DFT results

Zr3O (space group P6322), (11-20) surface, 8.4 Å film by HSE06 → N(E) within ~0.2 eV of EF 0.740 states/eV per atom
Mo1 Ni8 (1 0 0) surface (space group No. 139), 11.2 Å film by AM05 (remark: doubtful: the cells may be in different spin or electronic states, so their differences needn't come from the stated change) → N(E) within ~0.2 eV of EF 1.680 states/eV per atom
Ag4 Ba1 Pd2 (space group No. 139) by SG4 → N(E) within ~0.2 eV of EF 0.349 states/eV per atom
B1 Pd2 (0 1 0) surface (space group No. 58), 5.1 Å film by HSE06 (remark: doubtful) → N(E) within ~0.2 eV of EF 0.359 states/eV per atom